Calculated properties

zinc blende Si0.5Ge0.5 was studied in DFT (PBE), where its longitudinal sound velocity vl (polycrystalline) equals 6.260 km s⁻¹, its polycrystalline transverse sound velocity equals 3.819 km s⁻¹ and its Debye temperature from elastic constants equals 447.4 K.